Computed values

crystal & symmetry & system & method & remark & result \\
\hline
diamond cubic Si & Fd-3m & Bi on Si's site next to Sb on Si's site, net spin 1 μB at charge +1 and 0 μB at charge 0 & HSE06 + one-dimensional multiphonon theory & it has rearranged away from the named sites; the pair isn't bound at some charges; one vibration describes it poorly; such values missed their lab check badly, and real capture can be far faster & σp (direct multiphonon, 300 K, q = 0) 1.1e-20 cm²; σp (direct multiphonon, 150 K, q = 0) 6.8e-24 cm²; σp (direct multiphonon, 450 K, q = 0) 4.4e-19 cm²; hole capture coefficient Cp at 300 K by direct multiphonon capture, initial charge state 0 1.7e-13 cm³/s; apparent activation energy Eσ for hole capture at charge 0, from the cross-section near 300 K 0.25 eV \\
4H-carborundum & - & (B(C) + Mg(Si)) complex, on the hexagonal site of Si and the quasi-cubic site of C, net spin 2 μB at charge +1 and 1 μB at charge 0, in a metastable form at charge +1 & r²SCAN + one-dimensional multiphonon theory with HSE06 coupling & one charge is never the lowest (negative U); such values missed their lab check badly, and real capture can be far faster & σp (direct multiphonon, 300 K, q = 0) 1e-15 cm² \\
rutile titanium(IV) oxide & - & Cr(Ti), net spin 1 μB at charge +1 and 2 μB at charge 0 & HISS + one-dimensional multiphonon theory with HSE06 coupling & depends on the cell's size; the host also self-traps holes; other routes probably dominate; such values missed their lab check badly, and real capture can be far faster & σp (direct multiphonon, 300 K, q = 0) 4.1e-18 cm² \\
monoclinic hafnium dioxide & P21/c & (Ta(Hf) + H(i)) complex, net spin 1 μB at charge +1 and 0 μB at charge 0, in a metastable form at charge +1 & HSE06 + one-dimensional multiphonon theory & one charge is never the lowest (negative U); a lower electronic state was found; one vibration describes it poorly; the host also self-traps holes; such values missed their lab check badly, and real capture can be far faster & σp (direct multiphonon, 300 K, q = 0) 1e-17 cm²; σp (direct multiphonon, 150 K, q = 0) 1.1e-17 cm²; σp (direct multiphonon, 450 K, q = 0) 1.4e-17 cm²; hole capture coefficient Cp at 300 K by direct multiphonon capture, initial charge state 0 6.9e-11 cm³/s; apparent activation energy Eσ for hole capture at charge 0, from the cross-section near 300 K 0.01 eV \\